| crystal | space group | functional | volume [Å³/atom] |
|---|---|---|---|
| monoclinic ordered Sc0.6In0.4N | C2/m | PET-MAD-S 1.6 (machine-learned potential) | 11.8 |